Compound, Space group, Theory, Volume per atom [Å³ per atom]
tetragonal Sc3Ta3Cd2, "P-4m2, No. 115", GGA-PBE, 20